When an O atom (bonded to 1 Ga and 3 Zn at 1.89 to 2.29 Å) in amorphous gallium zinc oxide with an atomic Ga:Zn ratio of 1:2 (defect-free, melt-quenched sample 4) is calculated with r2SCAN meta-GGA (remark: such values missed their lab check; a learned potential made the glass), the oxygen-17 quadrupolar coupling C_Q is 2.91 MHz and the EFG asymmetry parameter η is 0.45. We ran HSE06 on r²SCAN geometries on an O atom (bonded to 3 Ga; 2.83 Å from the defect) at an O vacancy (charge +2; the missing O was bonded to 3 Ga; nearest metals Ga at 2.2 Å, Ga at 2.5 Å, Ga at 2.5 Å, Ga at 3.0 Å and Ga at 3.6 Å) in amorphous Ga2O3 (remark: such values missed their lab check; a learned potential made the glass) and found that its oxygen-17 quadrupolar coupling C_Q is 5.10 MHz. We ran LAK on r²SCAN geometries on an O atom (bonded to 2 In and 2 Ga; 3.08 Å from the defect) at an O vacancy with one H 2.7 Å away (charge -1; as H on metal; the missing O was bonded to 1 In, 1 Ga and 1 Zn; the metals nearest to the vacant site are Zn at 1.8 Å, In at 1.8 Å, In at 2.8 Å, In at 2.9 Å and Ga at 3.1 Å) in In-Ga-Zn oxide (amorphous, 4:2:3 metal atomic ratio) (remark: such values missed their lab check; a learned potential made the glass; metals trap two of the electrons, and in HSE06 such forms are almost never as stable as charge +1; the sign means little, as η is near 1) and found that its oxygen-17 quadrupolar coupling C_Q is 1.74 MHz. When an O atom (bonded to 2 In and 2 Zn; 3.92 Å from the defect) at an O vacancy holding one H (charge +1; as H on metal; the missing O was bonded to 2 In and 2 Zn; nearest metals Zn at 1.9 Å, In at 2.0 Å, Zn at 2.3 Å, In at 2.4 Å and Zn at 3.3 Å) in amorphous indium zinc oxide with an atomic In:Zn ratio of 1:2 is calculated with LAK on r²SCAN geometries (remark: such values missed their lab check; a learned potential made the glass), the oxygen-17 quadrupolar coupling C_Q is -1.31 MHz. We ran r2SCAN meta-GGA on an O atom (bonded to 4 In; 3.94 Å from the defect) at interstitial H (charge -1; as H on metal; nearest metals In at 1.7 Å, In at 2.0 Å, In at 3.0 Å, In at 3.3 Å and In at 3.4 Å) in amorphous indium gallium oxide with an atomic In:Ga ratio of 3:1 (remark: such values missed their lab check; a learned potential made the glass; usually not the lowest form at this charge) and found that its oxygen-17 quadrupolar coupling C_Q is 2.41 MHz and its EFG asymmetry parameter η is 0.18. We ran HSE06 on r²SCAN geometries on an O atom (bonded to 1 In, 1 Ga and 1 Zn; 3.61 Å from the defect) at an O vacancy (charge +2; the missing O was bonded to 4 Zn; nearest metals Zn at 1.9 Å, Zn at 2.2 Å, Zn at 2.4 Å, Zn at 2.7 Å and Zn at 2.9 Å) in In-Ga-Zn oxide (amorphous, 1:1:2 metal atomic ratio) (remark: such values missed their lab check; a learned potential made the glass) and found that its oxygen-17 quadrupolar coupling C_Q is 6.10 MHz. We ran LAK on r²SCAN geometries on an O atom (bonded to 4 In; to 3 In without the defect; 2.68 Å from the defect) at interstitial H (charge -1; as a hydroxyl; nearest metals In at 2.5 Å, In at 2.6 Å, In at 2.8 Å, In at 2.8 Å and In at 3.0 Å) in amorphous In2O3 (remark: such values missed their lab check; a learned potential made the glass; it may ionize in a larger cell; metals trap two of the electrons, and in HSE06 such forms are almost never as stable as charge +1; includes a lasting rearrangement of the glass) and found that its oxygen-17 quadrupolar coupling C_Q is 2.00 MHz. We ran r2SCAN meta-GGA on an O atom (neighbours In at 2.05 Å (which has 5 O), In at 2.13 Å (4 O), In at 2.19 Å (5 O); 3.24 Å from the defect) at an O vacancy (charge 0; the missing O was bonded to 3 In and 1 Zn; nearest metals In at 2.0 Å, In at 2.1 Å, In at 2.5 Å, Zn at 2.8 Å and In at 3.0 Å) in amorphous indium zinc oxide with an atomic In:Zn ratio of 2:1 (remark: such values missed their lab check; a learned potential made the glass; it may ionize in a larger cell) and found that its oxygen-17 quadrupolar coupling C_Q is 4.23 MHz and its EFG asymmetry parameter η is 0.38. When an O atom (bonded to 2 In, 1 Ga and 1 Zn; 2.91 Å from the defect) at interstitial H (charge -1; as a hydroxyl; nearest metals In at 2.6 Å, In at 2.7 Å, In at 2.7 Å, In at 2.7 Å and In at 2.7 Å) in amorphous In-Ga-Zn oxide (In:Ga:Zn = 4:1:1) is calculated with r2SCAN meta-GGA (remark: such values missed their lab check; a learned potential made the glass; the structure isn't a minimum in HSE06; it may ionize in a larger cell; metals trap two of the electrons, and in HSE06 such forms are almost never as stable as charge +1), the oxygen-17 quadrupolar coupling C_Q is -2.58 MHz and the EFG asymmetry parameter η is 0.71. When an O atom (bonded to 2 In and 1 Ga at 1.83 to 2.15 Å) (the lower in coupling of 2 such) in In-Ga-Zn oxide (amorphous, 2:1:2 metal atomic ratio) (defect-free, melt-quenched sample 7) is calculated with HSE06 on r²SCAN geometries (remark: such values missed their lab check; a learned potential made the glass), the oxygen-17 quadrupolar coupling C_Q is 4.45 MHz. We ran LAK on r²SCAN geometries on an O atom (bonded to 1 In, 1 Ga and 1 Zn; 3.13 Å from the defect) at an O vacancy holding two H (charge +2; as one H on metal and a hydroxyl; the missing O was bonded to 2 In, 1 Ga and 1 Zn; nearest metals Zn at 2.0 Å, In at 2.2 Å, In at 2.3 Å, Ga at 2.5 Å and In at 3.4 Å) in In-Ga-Zn oxide (amorphous, 1:2:1 metal atomic ratio) (remark: such values missed their lab check; a learned potential made the glass) and found that its oxygen-17 quadrupolar coupling C_Q is 2.62 MHz. When an O atom (bonded to 3 In and 1 Ga at 1.93 to 2.37 Å) in amorphous indium gallium oxide with an atomic In:Ga ratio of 1:2 (defect-free, melt-quenched sample 4) is calculated with HSE06 on r²SCAN geometries (remark: such values missed their lab check; a learned potential made the glass), the oxygen-17 quadrupolar coupling C_Q is 2.64 MHz.